First-principles data

## VSb2Se4 (space group C2/m), at 600 K
r2SCAN+rVV10 results
κL: 1.0 W m⁻¹ K⁻¹
isotope-pure lattice thermal conductivity (LTC): 1.0 W m⁻¹ K⁻¹
phonon thermal conductivity for a grain size of 100 nm: 0.92 W m⁻¹ K⁻¹
lattice thermal diffusivity: 0.66 mm²/s
isochoric volumetric heat capacity: 1.57 MJ/(m³ K)
heat-capacity-weighted anharmonic phonon linewidth as a percentage of frequency: 4.5

## In2AlSb3 (indium aluminum antimonide) (space group I-4m2), T/K = 600
r2SCAN+rVV10 results
κL: 4.8 W m⁻¹ K⁻¹
isotope-pure lattice thermal conductivity (LTC): 4.8 W m⁻¹ K⁻¹
phonon thermal conductivity for a grain size of 100 nm: 2.5 W m⁻¹ K⁻¹
lattice thermal diffusivity: 3.9 mm²/s
isochoric volumetric heat capacity: 1.25 MJ/(m³ K)
heat-capacity-weighted anharmonic phonon linewidth as a percentage of frequency: 2.0

## Tb2S3 (space group Pnma), at 600 K
DFT (r2SCAN) results
κL: 1.8 W m⁻¹ K⁻¹
isotope-pure lattice thermal conductivity (LTC): 1.8 W m⁻¹ K⁻¹
phonon thermal conductivity for a grain size of 100 nm: 1.5 W m⁻¹ K⁻¹
lattice thermal diffusivity: 0.95 mm²/s
isochoric volumetric heat capacity: 1.86 MJ/(m³ K)
heat-capacity-weighted anharmonic phonon linewidth as a percentage of frequency: 3.9

## BaAl4S7 (barium aluminum sulfide) (space group Pmn21), T/K = 600
DFT (r2SCAN) results
lattice thermal conductivity along the a axis: 0.57 W m⁻¹ K⁻¹
κL,b: 0.74 W m⁻¹ K⁻¹
lattice thermal conductivity along the c axis: 0.93 W m⁻¹ K⁻¹